DFT results

A C atom (bonded to 3 H and Si; C-Si 1.86 Å; one of 2 alike) of intact adsorbed SiMe3(OEt) on dried amorphous SiO2, with strained, exposed Si and 1.4 free OH per nm² (coverage 0.69 per nm²) was studied in r²SCAN ΔSCF on r²SCAN+rVV10 geometries (remark: its lab check passed, but had no case like this; one small patch, and a learned potential made the glass; the surface is metastable, as it has a lower form), where its core-level C 1s binding energy (from the vacuum level of the adsorbate-free surface, calibrated to one measured line) equals 290.59 eV.